First-principles data

At the M06-SX level, AgCuAl2O4 (space group P-6m2) shows a theoretical E_gap of 2.91 eV.

At the HISS level, In3Ga2AsSb4 (space group R3m) (remark: doubtful) shows a theoretical E_gap of 0.42 eV.

According to DFT-HSE06, CaBrF (space group F-43m) has a theoretical E_gap of 6.92 eV.

At the BEEF-vdW level, GaIn3As2PSb (space group Pm) shows a theoretical E_gap of 0.00 eV.